DFT results

Calculations on the reaction Al(CH3)3(g) + NH2* → NH(Al(CH3)2)* + CH4(g) (exchange with a surface group; the two bonds swap partners) at a surface In atom on otherwise bare InN(10$\bar{1}$0) (a neighbouring N bears H, 1.61 nm² cell) with r2SCAN+rVV10 (remark: the surface rearranged as it relaxed) yield a TS distance between the Al and N atoms that become bonded of 3.14 Å, a TS distance between the C and H atoms that become bonded of 1.28 Å, a transition-state interatomic distance of the Al–C bond broken in the reaction of 2.26 Å, a transition-state interatomic distance of the N–H bond broken in the reaction of 1.52 Å and a lower bound on the imaginary frequency of the transition state of 899 cm⁻¹.